Simulation summary

crystal  space group  functional  remark  result
tetragonal Au2CaGe2  I4/mmm  DFT (r2SCAN)  -  principal component of the electric field gradient at the calcium site 2.74 ×10²¹ V/m²; EFG asymmetry parameter η at the Ca site 0.00; magnitude of the Ca quadrupole coupling constant 2.70 MHz; frequency of the uppermost Ca NQR line 0.578 MHz; principal component of the electric field gradient at the germanium site -7.45 ×10²¹ V/m²; EFG asymmetry parameter η at the Ge site 0.00
monoclinic Cr2Ir3Rh3  Pm  DFT (r2SCAN)  -  number of electrons in occupied 3d states per Cr atom 5.0; occupied Cr 3d band centre relative to EF -2.50 eV; number of electrons in occupied 4d states per Rh atom 8.2; occupied Rh 4d band centre relative to EF -3.39 eV; number of electrons in occupied 5d states per Ir atom 7.8; occupied Ir 5d band centre relative to EF -3.73 eV
rhombohedral At2InTl  R-3m  r2SCAN+rVV10  -  calculated direct gap Eg^dir 1.23 eV; calculated band gap in the presence of spin-orbit coupling 0.82 eV; calculated Eg^dir (with SOC) 0.82 eV
C14H14CdN2O5  P-1  r2SCAN+rVV10  -  ΔEf -0.37 eV atom⁻¹
RbK2OI  P4/mmm  r2SCAN+rVV10  -  principal component of the electric field gradient at the iodine site 3.27 ×10²¹ V/m²; EFG asymmetry parameter η at the I site 0.00; magnitude of the I quadrupole coupling constant 54.4 MHz; frequency of the uppermost I NQR line 16.3 MHz
tetragonal Au3Ba2MgZn4  P-4m2  DFT (r2SCAN)  metallic, and in good metals electrons carry most of the heat  ratio of bulk to shear moduli (K/G) 3.46; longitudinal sound velocity 3.05 km/s; transverse wave speed cT 1.39 km/s; vm 1.57 km/s; θ_Debye 164 K; amorphous limit of the lattice thermal conductivity 0.40 W/(m K)
ThTiO4  I41/amd  DFT (r2SCAN)  -  ΔEf -3.73 eV atom⁻¹
monoclinic MoO2Sn  P2/c  r2SCAN+U+rVV10  -  highest spin moment in any atom-centred sphere 1.75 μ_B